crystal	space group	case	theory	remark	binding energy of one added Ag atom [eV]
Sn4Se3S5	P3m1	interstitial Ag	r2SCAN+rVV10	may include the filling of a band	-0.52